Formula	Symmetry	Case	Theory	Remark	Result
clean (1-102) facet of α-phase Al2O3	-	ordered monolayer of the amine C4H11N (R-NH2 → RNH2*, R = butyl), molecular coverage 4.11 nm⁻², 1 per periodic cell	BEEF-vdW on rev-vdW-DF2 geometries	this kind of calculation missed its lab check; such changes were mostly too negative	change in work function after coating, taken as the vacuum-level step with band bending neglected -2.21 eV
CuO in its bulk form	P21/c	etch reaction CuO(s) + 2 HCl(g) + 2 NH3(g) → CuCl2(NH3)2(g) + H2O(g)	rev-vdW-DF2//r2SCAN+rVV10	only r2SCAN+rVV10 has a lab check's verdict; r2SCAN+rVV10 distorts this crystal's cell	energy of the overall reaction per atom removed -1.69 eV
an N dangling bond (backed by three Ga) near the interface of Al2O3 on GaN(0001)	-	1.0 Å into the GaN from interface 2, the N face, (000-1), of GaN against Al2O3, total charge 0, reaction: N-H + H′2 → N-H′ + HH′	HISS + transition-state theory with a kT/h prefactor	one path at one site in one model; not checked against measurements	log10(kf/s⁻¹) with zero-point energy correction at 125 °C -28.7; log10(kf/s⁻¹) with zero-point energy correction at 400 °C -11.4; log10 kr (s⁻¹, ZPE-corrected, T = 125 °C) -28.8; log10 kr (s⁻¹, ZPE-corrected, T = 400 °C) -11.5
Si(111), with one OH on each top Si atom	-	etch step (*Si)3Si(OH) + HF(g) + H2O(g) → (*Si)3SiF + H2O(g) + H2O(g) (HF replacing OH, with H2O as the proton's relay), 1.15 nm² cell	r2SCAN+rVV10	its k-points omit Γ, so the gap may be too wide	computed energy gap Eg of the thin slab with its surface states prior to the reaction 1.30 eV; computed post-step slab gap (thin slab, incl. surface states, free of gaseous products) 1.30 eV